Computed values

Formula; System; Theory; Remark; Core-level Hf 4f7/2 binding energy (from the vacuum level, calibrated to one measured line) [eV]
clean monoclinic HfO₂(-111) surface; "surface Hf atom (bonded to 6 O; 1.4 Å below the surface's top heavy atom; one of 9 alike)"; r2SCAN ΔSCF on r2SCAN+rVV10 geometries; "its lab check passed, but had no case like this; its calibration, in a metal, may not carry over; less sure for a transition metal in a compound"; 21.67